Computed values

Q: What does r²SCAN+SOC give for a (110) slab of Au1 Ca2 Pt1 [P4/mmm, No. 123] (5.0 Å thick)?
A: The surface formation energy is 0.73 J m⁻².

Task: estimate the MACE-MPA-0+D3(BJ) (machine-learned potential) result for ZrTi2GeO8 [Cmm2].
Answer: heat of formation -2.92 eV/atom

Q: What does HSE12+SOC give for a (100) slab of La2 Sb2 Y1 [P4/mbm, No. 127] (12.5 Å thick) (remark: doubtful: it includes the strain energy of another functional's geometry)?
A: The surface formation energy is 1.25 J m⁻².

Q: What does PBEsol+SOC give for a substitutional sulfur impurity at the iodine site in Ca1 I1 N1 Sr1 [P63mc, No. 186] (1 of 8 replaced)?
A: The total spin magnetic moment of the cell is 0.956 μB, the maximum local spin moment is 0.206 μB and the largest single-atom μ_orb (magnitude) is 0.002 μB.